Computed values

Task: estimate the r²SCAN result for a thin (010)-oriented layer of TiNi (≈10 Å thick, Ni → Pt substitution at the outermost Ni sites).
Answer: work function 4.7 eV